First-principles data

With DFT (r2SCAN), we obtain for rhombohedral perovskite BiAlO3 (-2.25% biaxial strain in the (0001) plane, other dimensions held) a mean electron mass of 0.35 m_e.
With optB88-vdW, we obtain for CoTi2O4 (space group Fd-3m) (on the lattice of CoCr2O4) a computed band gap of 0.00 eV.